* bare NiAl (110) substrate, C atom (in C2H5; bonded to 3 H and C) of reacted GaEt3 (split into C4H10Ga (on Al and Ni) and C2H5 (on Al and Ni)), θ = 1.08 nm⁻²: r²SCAN+rVV10 (remark: other products may be lower) bond length C-H 1.09 Å, bond length C-C 1.55 Å, height above the adsorbate-free surface's top heavy atom 2.8 Å
* bare RuAl (110) substrate, C atom (in C5H5; bonded to H and 2 C, and to Ru of the surface; one of 5 alike) of reacted MgCp2 (split into C5H5Mg (on Al and Ru) and C5H5 (on Ru)), θ = 1.00 nm⁻²: r²SCAN+rVV10 (remark: other products may be lower) bond length C-H 1.08 Å, shortest bond length C-C 1.43 Å, longest bond length C-C 1.44 Å, bond length C-Ru (to the surface) 2.12 Å, height above the adsorbate-free surface's top heavy atom 2.3 Å
* amorphous SiO2 surface at a coverage of 4.1 OH per nm², C atom (in C12H34N4Zr; bonded to 2 H, N and C; one of 4 alike) of reacted Zr(NEtMe)4 (turned into C12H34N4Zr (with H2 from the slab, on O)), θ = 0.69 nm⁻²: r²SCAN+rVV10 (remark: one small patch, and a learned potential made the glass; the surface is metastable, as it has a lower form; other products may be lower) bond length C-H 1.10 Å, bond length C-N 1.46 Å, bond length C-C 1.53 Å, height above the adsorbate-free surface's top heavy atom 1.1 Å
* clean NiSi(010) slab (Miller indices referred to the Pnma cell with b shortest), C atom (in C8H13Pt; bonded to 3 H and C) of reacted Pt(MeCp)Me3 (split into C8H13Pt (on Si) and CH3 (on Si)), θ = 0.89 nm⁻²: r²SCAN+rVV10 (remark: the thin slab distorts; the surface is metastable, as it has a lower form; other products may be lower) bond length C-H 1.09 Å, bond length C-C 1.49 Å, height above the adsorbate-free surface's top heavy atom 4.6 Å
* adsorbate-free Ru(0001), C atom (bonded to H, 2 C and Ru, and to 2 Ru of the surface) of intact adsorbed (benzene)(1,3-cyclohexadiene)ruthenium, θ = 0.99 nm⁻²: r²SCAN+rVV10 (remark: partly dissociated, with a bond stretched by over 18%; at best metastable, as a reacted form is lower) bond length C-H 1.21 Å, bond length C-C 1.47 Å, bond length C-Ru 2.39 Å, shortest bond length C-Ru (to the surface) 2.25 Å, longest bond length C-Ru (to the surface) 2.41 Å, height above the adsorbate-free surface's top heavy atom 1.9 Å
* adsorbate-free W(110), C atom (in C6H15NSi; bonded to H, N and 2 C; one of 2 alike) of reacted SiH3(NiPr2) (split into C6H16NSi (on W) and H (on W)), θ = 0.88 nm⁻²: r²SCAN+rVV10 (remark: other products may be lower) bond length C-H 1.09 Å, bond length C-N 1.51 Å, shortest bond length C-C 1.53 Å, longest bond length C-C 1.54 Å, height above the adsorbate-free surface's top heavy atom 3.0 Å
* bare TiN (100) substrate, C atom (bonded to H, C and N, and to Ti of the surface; one of 2 alike) of intact adsorbed pyridine, θ = 0.86 nm⁻²: r²SCAN+rVV10 bond length C-H 1.09 Å, bond length C-C 1.36 Å, bond length C-N 1.41 Å, bond length C-Ti (to the surface) 2.68 Å, height above the adsorbate-free surface's top heavy atom 2.3 Å
* adsorbate-free Co(0001), C atom (in CH3; bonded to 3 H, and to 3 Co of the surface) of the adsorbed product of the step SiMe3* → SiMe2* + Me* (earlier: SiMe3(NMe2) dissociates at its bond to NMe2), θ = 1.19 nm⁻²: r²SCAN+rVV10 (remark: the product may have lower forms) bond length C-H 1.11 Å, bond length C-Co (to the surface) 2.17 Å, height above the adsorbate-free surface's top heavy atom 1.7 Å
* gaseous (benzene)(1,3-cyclohexadiene)ruthenium (Ru(C6H6)(chd)), C atom (bonded to H, 2 C and Ru; C-C 1.42 to 1.43 Å, C-Ru 2.13 Å; one of 2 alike), single molecule in vacuum: r²SCAN+rVV10 bond length C-H 1.08 Å
* bare Mo(110), C atom (bonded to H and 2 C, and to Mo of the surface; one of 2 alike) of intact adsorbed HfCp2Me2, coverage 0.89 per nm²: r²SCAN+rVV10 (remark: partly dissociated, with a bond stretched by over 18%; at best metastable, as a reacted form is lower) bond length C-H 1.08 Å, shortest bond length C-C 1.39 Å, longest bond length C-C 1.48 Å, bond length C-Mo (to the surface) 2.46 Å, height above the adsorbate-free surface's top heavy atom 2.5 Å
* gaseous (tert-butylimido)tris(ethylmethylamido)tantalum (Ta(NtBu)(NEtMe)3), C atom (bonded to 3 H and C; C-C 1.52 Å; one of 3 alike), isolated molecule: r²SCAN+rVV10 bond length C-H 1.09 Å
* hydroxylated monoclinic HfO2(-111), with 2.3 terminal OH and 2.3 bridging OH per nm², C atom (in C13H17HfO; bonded to 3 H and O) of the adsorbed product of the step O-H* + Hf(MeCp)2Me(OMe) → O-Hf(MeCp)2(OMe)* + CH4, coverage 0.76 per nm²: r²SCAN+rVV10 (remark: the product may have lower forms) bond length C-H 1.09 Å, bond length C-O 1.44 Å, height above the adsorbate-free surface's top heavy atom 1.3 Å
* amorphous InGaZnO4 surface at a coverage of 6.9 OH per nm², C atom (bonded to 3 H and C) of intact adsorbed EtSH, θ = 0.86 nm⁻²: r²SCAN+rVV10 (remark: one small patch, and a learned potential made the glass; the surface is metastable, as it has a lower form) bond length C-H 1.09 Å, bond length C-C 1.52 Å, height above the adsorbate-free surface's top heavy atom 1.7 Å
* gaseous methanesulfonic acid (MeSO3H), C atom (bonded to 3 H and S), single molecule in vacuum: r²SCAN+rVV10 bond length C-H 1.09 Å, bond length C-S 1.77 Å
* F–Si(100)(2×1) with one Si–F bond per dimer atom, C atom (bonded to H and 2 C; one of 3 alike) of intact adsorbed pyridine, θ = 0.85 nm⁻²: r²SCAN+rVV10 (remark: at best metastable, as a reacted form is lower) bond length C-H 1.08 Å, shortest bond length C-C 1.38 Å, longest bond length C-C 1.39 Å, height above the adsorbate-free surface's top heavy atom 2.4 Å
* amorphous Al2O3 with a surface fluorine density of 7.2 nm⁻², C atom (bonded to 3 H and Ga; one of 2 alike) of intact adsorbed GaMe3, θ = 0.90 nm⁻²: r²SCAN+rVV10 (remark: one small patch, and a learned potential made the glass; the surface is metastable, as it has a lower form; at best metastable, as a reacted form is lower; a bond of the surface opens) bond length C-H 1.09 Å, bond length C-Ga 1.93 Å, height above the adsorbate-free surface's top heavy atom 0.7 Å
* monoclinic ZrO2 (P21/c), C on O's site next to interstitial H, charge +3, at a 3-fold site of O, C1 symmetry: PBEsol at r²SCAN's lattice bond length C-H (at the defect) 1.105 Å
* bare Ir(111), C atom (in CH3Ga; bonded to 3 H and Ga) of reacted GaMe3 (split into CH3Ga (on Ir) and 2 × CH3 (on Ir)), coverage 0.98 per nm²: r²SCAN+rVV10 (remark: other products may be lower) bond length C-H 1.09 Å, bond length C-Ga 1.94 Å, height above the adsorbate-free surface's top heavy atom 3.9 Å
* gaseous triethylphosphine (PEt3), C atom (bonded to 3 H and C; one of 3 alike), single molecule in vacuum: r²SCAN+rVV10 bond length C-H 1.09 Å, bond length C-C 1.53 Å
* clean β-Si3N4(0001) slab, C atom (bonded to H and 2 C, and to N of the surface; C-C 1.46 to 1.57 Å, C-surface N 1.54 Å) of intact adsorbed aniline, θ = 0.67 nm⁻²: r²SCAN+rVV10 (remark: the surface is metastable, as it has a lower form) bond length C-H 1.10 Å, height above the adsorbate-free surface's top heavy atom 1.1 Å
* adsorbate-free Rh(111), C atom (in C2H5S; bonded to 3 H and C) of reacted EtSH (split into C2H5S (on Rh) and H (on Rh)), θ = 1.01 nm⁻²: r²SCAN+rVV10 (remark: other products may be lower) bond length C-H 1.09 Å, bond length C-C 1.51 Å, height above the adsorbate-free surface's top heavy atom 3.6 Å
* adsorbate-free (111) surface of CoSi2 with Si/Co/Si as its top three atomic layers, C atom (in C6H16NSi; bonded to 3 H and C; one of 4 alike) of reacted SiH3(NiPr2) (split into C6H16NSi (on Co and Si) and H (on Co and Si)), θ = 0.91 nm⁻²: r²SCAN+rVV10 (remark: other products may be lower) bond length C-H 1.09 Å, bond length C-C 1.53 Å, height above the adsorbate-free surface's top heavy atom 2.9 Å
* gaseous bis(cyclopentadienyl)iron (FeCp2), C atom (bonded to H, 2 C and Fe; one of 10 alike), isolated molecule: r²SCAN+rVV10 bond length C-H 1.08 Å, bond length C-C 1.43 Å, bond length C-Fe 2.03 Å
* gaseous trimethyl(trimethylphosphine)gold (AuMe3(PMe3)), C atom (bonded to 3 H and P; one of 3 alike), single molecule in vacuum: r²SCAN+rVV10 bond length C-H 1.09 Å, bond length C-P 1.82 Å